DFT results

We ran r2SCAN meta-GGA on an O atom (bonded to 1 Ga and 3 Zn; 2.51 Å from the defect) at interstitial H (charge -1; as H on metal; nearest metals Zn at 1.6 Å, Zn at 1.9 Å, In at 2.5 Å, Zn at 2.7 Å and In at 2.8 Å) in melt-quenched amorphous InGaZnO₄ (quench rate 3 K/ps) (remark: such values missed their lab check; a learned potential made the glass; usually not the lowest form at this charge; includes a lasting rearrangement of the glass) and found that its quadrupole coupling C_Q of ¹⁷O is 2.01 MHz and its field-gradient asymmetry η is 0.28.